With RPBE ΔSCF on r²SCAN+rVV10 geometries, we obtain for a surface Ni atom (bonded to H and 4 Si, and to Ge of the adsorbate; 0.1 Å above the adsorbate-free surface's top heavy atom) beside reacted GeH4 (split into GeH3 (on Ni and Si) and H (on Si)) on bare NiSi (010) substrate (Pnma axes, b < a, c) (adsorbate coverage of 0.89 per nm²) (remark: its lab check passed, but had no case like this; the thin slab distorts; the surface is metastable, as it has a lower form; its calibration, in a metal, may not carry over; other products may be lower) a core-level Ni 2p3/2 binding energy (from the Fermi level, calibrated to one measured line) of 853.16 eV.
Calculations on a surface Ni atom (bonded to 6 Al and 4 Ni, and to C of the adsorbate; level with the adsorbate-free surface's top heavy atom) beside reacted CF3 (split into CF2 (on Ni) and F (on Al)) on pristine NiAl(110) (adsorbate coverage of 1.08 per nm²) with r²SCAN ΔSCF on r²SCAN+rVV10 geometries (remark: its lab check passed, but had no case like this; other products may be lower) yield a core-level Ni 2p3/2 binding energy (from the Fermi level, calibrated to one measured line) of 853.60 eV, a core-level Ni 2p3/2 binding-energy shift (relative to the substrate's own line) of 0.73 eV, an initial-state part of the Ni 2p3/2 shift (relative to the substrate's own line) of 0.85 eV and a final-state (screening) part of the Ni 2p3/2 shift (relative to the substrate's own line) of -0.12 eV.